Simulation summary

formula  space group  case  method  remark  ε_s  measured
tetragonal SrHfO3  -  (110) in-plane biaxial strain of +1.5%  DFT-r2SCAN  doubtful: two programs disagree under PBEsol  39.3  unstrained SrHfO3 (Pnma): static permittivity = 31 (ceramic, at 1 MHz)
NaLa2TaO6  P21/c  -2.4% biaxial strain in the (010) plane  DFT-r2SCAN  -  23.5  -